Ag2PbSnTe4 in Fmm2 by r2SCAN meta-GGA → electron effective mass 0.73 m_e
Mg5Se4Te in Immm by HSE06 hybrid DFT → volume 21.5 Å³/atom
Ge3NiPt2Ti2Zr in P1, P1 chemical order, 50% hetero-pairs by PET-OMat-S+D3(BJ) (machine-learned potential) → energy relative to the Cm order -1.410 meV/atom
In3B5N6As2 in Pmm2 by rev-vdW-DF2 → density of states within about 0.4 eV of the Fermi level 0.331 states/eV per atom
2H-gallium(II) sulfide, +1.5% uniaxial deformation along [11-20] by optB88-vdW → computed smallest direct gap 1.575 eV [experiment: unstrained GaS (hexagonal, P63/mmc): smallest direct gap 3.05 eV]
Fe2MnPd2Pt in P2/m by r2SCAN meta-GGA (remark: not the ground state) → density of states within about 0.2 eV of the Fermi level 0.530 states/eV per atom, spin polarisation near the Fermi level -46.72 %, largest spin moment on one atom 3.918 μB
BiFeO4 in I41md by HSE06 hybrid DFT (remark: doubtful: a missing or small moment may come from starting with too little spin, or none) → largest spin moment on one atom 2.903 μB
Ba3Mg4Na in P4/mmm by WC (remark: doubtful: it includes the strain energy of another functional's geometry) → formation energy 0.00 eV/atom
Cu2Ge2SSe3 in Cmmm, fixed Sn2Ge2SSe3 cell by vdW-DF-cx → density of states within about 0.2 eV of the Fermi level 0.844 states/eV per atom
Ga2Mg3Pd4 in P-3m1, under biaxial strain of +2.4% in the (0001) plane, other dimensions fixed by SOGGA → mean in-plane stress, positive in tension 6.287 GPa
TaV7 in I4/mmm, shear strain of +4.5% between the [001] and [100] directions by SevenNet-l3i5 (machine-learned potential) → energy relative to the unstrained cell 3.526 meV/atom, shear stress 1.778 GPa
CaLiSb2 in I4/mmm, fixed CaMgSb2 cell by optB88-vdW → density of states within about 0.2 eV of the Fermi level 0.672 states/eV per atom
Br6GeSr in Fm-3m by SevenNet-0 (machine-learned potential) → formation energy -1.16 eV/atom
BiMn2Na3O6 in C2/m, P = 10 GPa by HSE06 hybrid DFT → computed smallest direct gap 2.429 eV, largest spin moment on one atom 3.708 μB
In3Al2As3Sb2 in Imm2 by r2SCAN meta-GGA → computed band gap 0.57 eV
Hg2MgPb2Te5 in Imm2 by DFT (PBEsol) → volume 38.6 Å³/atom
MgNa4Se8Si2Zn in Amm2, P = 1 GPa by HSE06 hybrid DFT → lattice constant a 7.894 Å, lattice constant b 7.891 Å, lattice constant c 13.45 Å, density 3.448 g/cm³, mean distance to the nearest neighbour 2.434 Å, shortest distance from Mg to its first shell of neighbours 2.576 Å
BiNiPdSbSr in P4/nmm by DFT-LDA → density of states within about 0.2 eV of the Fermi level 0.538 states/eV per atom
L12 Pd3Ti, -2.4% uniaxial deformation along [111] by WC+SOC → density of states within about 0.2 eV of the Fermi level 0.593 states/eV per atom, mean Fermi velocity 2.026 10⁵ m/s
CoFePdPt in Pmmm by DFT (PBEsol) → lattice constant a 3.703 Å, lattice constant b 3.749 Å, lattice constant c 3.757 Å, density 13.26 g/cm³, mean distance to the nearest neighbour 2.635 Å
C4VZr4 in I4/m by PET-OMat-S (machine-learned potential) → formation energy -0.73 eV/atom
Fe2GaMn in P4/mmm by RPA@PBEsol (remark: doubtful: it includes the strain energy of another functional's geometry) → formation energy -0.09 eV/atom
MoSSe3W in Pm, +1.6% uniaxial deformation along [010] by rev-vdW-DF2 (remark: doubtful) → electron effective mass 0.71 m_e
AgPdRhZr in Pmmm by r2SCAN meta-GGA → bulk modulus 178 GPa
wurtzite-stannite Cu2CdGeS4 in Pmn21, +1% biaxial strain in the (010) plane by DFT (PBEsol) → energy relative to the unstrained cell 1.491 meV/atom, mean in-plane stress, positive in tension 1.316 GPa
MoNi2Te6 in C2/m by r2SCAN+rVV10 (remark: not the ground state) → volume 24.7 Å³/atom
Bi2Ru in Fm-3m by PBEsol+DMFT → largest lasting moment of a d shell in the paramagnet 0.103 μB, largest instantaneous moment of a d shell 1.433 μB, mass enhancement of the quasiparticles 1.118
La3MgN in Pmmm, -3% isotropic strain within the (010) plane by r2SCAN+SOC → density of states within about 0.2 eV of the Fermi level 0.950 states/eV per atom, energy relative to the unstrained cell 11.88 meV/atom, mean in-plane stress, positive in tension -2.199 GPa
BaNiTe2O8 in R-3, spins up-up-down by DFT (PBEsol) → largest spin moment on one atom 1.486 μB, energy relative to the parallel start -1.519 meV per Ni atom
Ba4IrS6 in R-3c by MACE-MPA-0 (machine-learned potential) → lowest optical phonon at the zone centre (negative if imaginary) 36.96 cm⁻¹
Al8Cu in I4/mmm, fixed NbAl8 cell by HSE06 hybrid DFT → density of states within about 0.2 eV of the Fermi level 0.295 states/eV per atom
NiN4H6O4 in C2/m, at 2 GPa by r2SCAN+rVV10 (remark: doubtful) → hole mass (harmonic mean over directions) 7.202 m_e